DFT results

PBEsol predicts that the neutral point defect V_Ge in monoclinic In₂GeSiO₇ (space group Cm, monoclinic) (relative to the pure elements, supercell of 44 atoms) has a formation energy of 12.15 eV.
r²SCAN+rVV10 predicts that a (1 0 0)-oriented tetragonal CaRh₂Al₂ surface (space group P4/mbm, tetragonal) (3.7 Å thick film) has a density of states N(E) averaged over approximately EF ± 0.2 eV of 0.625 states/eV per atom.